pristine iridium (111) substrate, surface Ir atom (bonded to 9 Ir, and to In of the adsorbate; level with the adsorbate-free surface's top heavy atom; one of 3 alike) beside reacted InCl3 (split into Cl2In (on Ir) and Cl (on Ir)), coverage = 0.98/nm2 | r2SCAN+rVV10 (remark: other products may be lower) | shortest bond length Ir-Ir: 2.64 Å | longest bond length Ir-Ir: 2.78 Å | bond length Ir-In (to the adsorbate): 2.68 Å